r2SCAN meta-GGA predicts that cubic Sr2VWO6 (space group Fm-3m) has a saturation magnetic polarisation Js of 0.00 T and a modulus of the electron spin polarization P(EF) of 0.00 %.

r²SCAN+U gives cubic Sr2MnTiO6 (space group Fm-3m) a saturation magnetic polarisation Js of 0.00 T.

r2SCAN meta-GGA predicts that KW2N4 (space group Pmm2) has a saturation magnetic polarisation Js of 0.00 T and a modulus of the electron spin polarization P(EF) of 0.00 %.

r²SCAN+U predicts that tetragonal RhVO4 (space group P43) has a saturation magnetic polarisation Js of 0.00 T.

r²SCAN+U predicts that rhombohedral Li2CoFeO4 (space group R-3m) (remark: the magnetic order is undecided) has a saturation magnetic polarisation Js of 0.85 T and a FM stabilisation energy against the most favourable competing order of 0.0 meV per magnetic atom.

r2SCAN meta-GGA predicts that tetragonal FeAl (space group P4/mmm) has a saturation magnetic polarisation Js of 0.00 T, a modulus of the electron spin polarization P(EF) of 0.00 % and a FM stabilisation energy against the most favourable competing order of -180 meV per magnetic atom.